Calculated properties

## Sr2RhTaO6 (Fm-3m)
r2SCAN results
mean Bader basin volume (Sr): 16.0 Å³
mean Bader basin volume (Rh): 11.1 Å³
mean Bader basin volume (Ta): 8.7 Å³
mean Bader basin volume (O): 12.3 Å³

## Cs4HgCl6 (P4/mnc, No. 128)
r2SCAN+rVV10 results
mean Bader basin volume (Cs): 36.4 Å³
mean Bader basin volume (Hg): 21.8 Å³
mean Bader basin volume (Cl): 34.4 Å³